Computed values

With PBE0-D3(BJ)//ωB97X-D3(BJ), we obtain for dissociative electron capture by gaseous SiOClBr to give SiOCl⁻ and atomic bromine (remark: not checked against measurements) a 0 K thermochemical threshold energy of 0.56 eV.

Calculations on the formation of cyclo[C(CH3)(SiCl)CHCHCHCH]* and Cl* from cyclo[C(CH3)(SiCl2)CHCHCHCH]* on the Sc/Si-terminated ScSi(010) slab (bulk axes c < a < b) with optB88-vdW//rev-vdW-DF2 (remark: the same calculation in rev-vdW-DF2 missed its lab check) yield an Ea from the adsorbed reactant of 0.30 eV.

Calculations on oxygen-deficient Al-doped rutile TiO2 (2 Ti-site Al and 1 O vacancy in 8 f.u.) (lowest arrangement found, (001) film at -2% biaxial strain, space group Cm) with GGA-PBEsol (remark: not checked against measurements) yield a lowest zone-centre optical mode frequency (23-atom cell, LO–TO splitting neglected) of 84 cm⁻¹ and a highest optic-mode wavenumber at the Brillouin-zone centre (cell of 23 atoms, LO–TO splitting omitted) of 864 cm⁻¹.

With harmonic transition-state theory on optB88-vdW//rev-vdW-DF2, we obtain for CN* → C* + N* on Mo(111) (remark: the same calculation in rev-vdW-DF2 missed its lab check on barriers) a log10 of the forward rate constant in s⁻¹ at 200 °C of 5.0, a log10 of the forward rate constant in s⁻¹ at 300 °C of 6.4, a log10 of the forward rate constant in s⁻¹ at 400 °C of 7.4 and a log10 of the reverse rate coefficient in s⁻¹ per surface site at 300 °C, for unit coverages of the reacting species of 4.5.

With LAK on r2SCAN geometries, we obtain for a Ga atom (bonded to 4 O; 3.12 Å from the defect) at an O vacancy holding one H (charge +1; as H on metal; the missing O was bonded to 3 Ga; nearest metals Ga at 1.7 Å, Ga at 2.0 Å, Ga at 2.0 Å, Ga at 2.9 Å and Ga at 3.1 Å) in amorphous Ga2O3 (remark: such values missed their lab check; a learned potential made the glass) a ⁷¹Ga quadrupole coupling constant (C_Q) of 21.9 MHz.

With rev-vdW-DF2//r2SCAN+rVV10, we obtain for the etch step (*Si)2(*SiH)SiF + HF(g) + H2O(g) → (*Si)(*SiH)SiF2 + *SiH + H2O(g) (HF breaking the Si-Si back bond, with H2O as the proton's relay) on Si(100)-(2×1), with one H on each dimer atom (1.18 nm² cell) (remark: not checked against measurements) a coadsorption energy of the two molecules before reaction (negative = bound) of -0.83 eV, an overall reaction energy, separated reactants to separated products of -0.74 eV, a ΔE from separated reactants to adsorbed products, prior to desorption of -1.04 eV and a ΔE_des of the gaseous product of 0.30 eV.

With r2SCAN+rVV10//rev-vdW-DF2, we obtain for EtCpH adsorbed on Si-terminated NiSi2(111) (EtCpH: 1-ethylcyclopentadiene) (remark: the same calculation in rev-vdW-DF2 missed its lab check) an Ead (negative = bound) of -1.63 eV and a formation energy with CH4(g) and H2(g) as reference states of 6.40 eV.

Calculations on the band of the C-C stretch of CH bonded to two C (mixed with the bend of CH bonded to two C; skeletal bend at Si bonded to C and three O; the 3rd highest in wavenumber of 4 such; one mode per cell) at the reacting site after the step O-H* + SiPh(OMe)3 → O-SiPh(OMe)2* + MeOH on α-cristobalite SiO2(101) with 4.9 single silanols per nm² (1.6 nm² cell) with rev-vdW-DF2 (remark: the product may have lower forms) yield an average length of the stretching bonds of 1.405 Å.